First-principles data

HSE06 hybrid DFT run on orthorhombic copper zinc silicon sulfide finished: ΔEf = -0.69 eV per atom
r²SCAN+D3(BJ) run on silver iodide (AgI) (P63mc, #186), neutral silver monovacancy (site 2 of 2), 32-atom supercell finished: average outward displacement of the defect's nearest neighbors = -0.100 Å, largest displacement of a host atom = 0.163 Å